DFT results

Compound	System	Functional	Remark	Result
(101)-oriented α-cristobalite SiO2 with a single-silanol surface concentration of 4.9 × 10¹⁴ cm⁻²	O atom (in C5H5O3Ru; bonded to 2 O) of the adsorbed product of the step O-Ru(C5H5)* + O3 → O-Ru(C5H5O3)* (earlier: RuCp2 binds at O-H and loses Cp as CpH), coverage 0.61 per nm²	r2SCAN ΔSCF on r2SCAN+rVV10 geometries	its lab check passed, but had no case like this; the product may have lower forms	initial-state term of ΔEB(O 1s) relative to the substrate line 2.84 eV
fluorinated wurtzite ZnO(10-10), with 11.9 F per nm²	surface O atom (bonded to Mo of the adsorbate; 1.0 Å above the adsorbate-free surface's top heavy atom) beside reacted MoF6 (split into F5MoO (with O from the slab, on Zn) and F (on Zn)), coverage 0.75 per nm²	r2SCAN ΔSCF on r2SCAN+rVV10 geometries	its lab check passed, but had no case like this; the surface is metastable, as it has a lower form; other products may be lower	initial-state term of ΔEB(O 1s) relative to the substrate line 1.11 eV
bare hexagonal La2O3(0001)	surface O atom (bonded to 3 La, and to Hf of the adsorbate; 0.2 Å above the adsorbate-free surface's top heavy atom) beside intact adsorbed Hf(NMe2)4, coverage 0.83 per nm²	r2SCAN ΔSCF on r2SCAN+rVV10 geometries	its lab check passed, but had no case like this; the substrate's O line converged slowly	initial-state term of ΔEB(O 1s) relative to the substrate line 0.51 eV
amorphous SiO2 on an amorphous InGaZnO4 substrate	O atom (bonded to 1 Si at 1.63 Å and 2 In at 2.10 to 2.47 Å; 2.9 Å from the defect's centre; 1.5 Å into the amorphous InGaZnO4 from the interface) at an O vacancy with added N (charge 0; spin moment 1 μB; 1.3 Å into the amorphous InGaZnO4 from the interface) in a stack	PBEsol ΔSCF on HSE06 geometries	atoms' shifts narrowly missed their lab check; one small model of the interface	O 1s binding-energy shift excluding final-state screening, vs. the same atom with no defect -0.17 eV; screening part of the defect-induced O 1s core-level shift (same atom, with vs. without the defect) -0.11 eV
HfO2 on Si(001)	O atom (bonded to 2 Si at 1.66 to 1.67 Å with an angle of 142°; 1.7 Å from the defect's centre; 0.1 Å into the amorphous HfO2 from the interface) at a Si dangling bond (backed by two Si and one O) (charge 0; spin moment 1 μB; 0.5 Å into the Si from the interface) in a stack	PBEsol ΔSCF on HSE06 geometries	atoms' shifts narrowly missed their lab check; one small model of the interface	ΔE_init(O 1s) relative to the mean binding energy inside defect-free a-HfO2 0.87 eV; final-state contribution to the O 1s core-level shift relative to the mean line inside defect-free amorphous HfO2 -0.07 eV